{"compound": "alpha-cristobalite SiO2 (101) surface, single silanol coverage 4.9 /nm²", "system": "reaction O-VO(OiPr)2* + H2O → O-VO(OH)(OiPr)* + iPrOH (co-reactant's ligand exchange; following O-H* + VO(OiPr)3 → O-VO(OiPr)2* + iPrOH; the grafted V is bonded to one O of the surface), 1.63 nm² cell", "method": "r²SCAN+rVV10", "remark": "the reference surface relaxed to a lower form", "lower bound on the imaginary frequency of the transition state [cm-1]": 295}